According to r2SCAN, TiO2-II (space group No. 60) has an elastic constant C44 of 92.3 GPa, an elastic constant C55 of 131 GPa and an elastic constant C66 of 71.9 GPa.
According to r2SCAN, PtCoVTa (space group No. 47) has a Ta-5d N(EF) per eV per Ta atom of 0.52, a V-3d N(EF) per eV per V atom of 0.88, a Co-3d N(EF) per eV per Co atom of 0.37 and a Pt-5d N(EF) per eV per Pt atom of 0.19.
At the r²SCAN + spin-orbit coupling level, IrCo2Nb2 (space group No. 127) shows a magnetocrystalline anisotropy constant of -0.95 MJ/m³ and a magnetocrystalline anisotropy energy of -0.21 meV per magnetic atom.
According to r2SCAN, Sr3Al2Sn2 (space group Immm) has an elastic constant C44 of 21.1 GPa, an elastic constant C55 of 27.8 GPa and an elastic constant C66 of 31.1 GPa.
According to r2SCAN, HgAg2Cs3F9 (space group No. 164) has an atomic volume of 18 A^3/atom.
According to r2SCAN, ZnAgCuZr (space group No. 216) has a reflectivity at 450 nm of 43 %, a reflectivity at 550 nm of 41 %, a reflectivity at 633 nm of 47 % and a reflectivity at 650 nm of 49 %.
At the r2SCAN level, PuNp2O6 (space group No. 71) shows a Np–O nearest-neighbor distance of 2.33 Å and a Pu–O nearest-neighbor distance of 2.34 Å.
At the r²SCAN+rVV10 level, Ca2InBiAs (space group P21/m) shows an As-4p N(EF) per eV per As atom of 0.027.
According to r2SCAN, AgAu5In2 (space group Pbam) has an indium 5p occupation number per atom of 2.4 and a band center ε_5p − EF of occupied In states of -4.16 eV.
At the r2SCAN level, ZrCrAgS4 (space group No. 8) shows a K/G of 2.56, a speed of longitudinal sound waves of 4.28 km/s, a speed of sound (transverse waves) of 2.17 km/s, an average speed of sound of 2.43 km/s, a Debye temperature (ΘD) of 265 K and a κL,min of 0.64 W/(m K).
At the r²SCAN+rVV10 level, RbSCN (space group Pnma) shows a mean atoms-in-molecules (AIM) charge on Rb of 0.87 e, a mean atoms-in-molecules (AIM) charge on C of 0.51 e, a mean atoms-in-molecules (AIM) charge on N of -1.45 e and a mean atoms-in-molecules (AIM) charge on S of 0.07 e.
According to r2SCAN, Al9Co3Y2 (space group No. 63) has an Y-4d N(EF) per eV per Y atom of 0.62, a Co-3d N(EF) per eV per Co atom of 0.71 and an Al-3p N(EF) per eV per Al atom of 0.21.
At the r2SCAN level, Pt3FeLa2Ge4 (space group No. 115) shows a Pt–Ge nearest-neighbor distance of 2.51 Å, a Fe–Ge nearest-neighbor distance of 2.53 Å and a La–Pt nearest-neighbor distance of 3.32 Å.
According to r2SCAN, HfZr2Ni4Si4 (space group Immm) has a DOS at the Fermi level (SOC included) of 0.24 per eV per atom and a SOC-corrected cohesive energy of 5.80 eV per atom.
According to r²SCAN+rVV10, CHKN2 (space group No. 19) has a DOS effective mass md* of the conduction band of 0.64 m₀, an effective density of states for electrons at T = 300 K of 1.3e+19 cm^-3, an energy separation between the two lowest conduction bands of 0.85 eV, a mh* of 6.2 m₀, a DOS effective mass m*_DOS (holes) of 5.9 m₀ and an effective density of states in the valence band at 300 K of 3.6e+20 cm^-3.
According to r2SCAN, Zr3Ru2Pt (space group P4/mmm) has an atomic volume of 18 A^3/atom.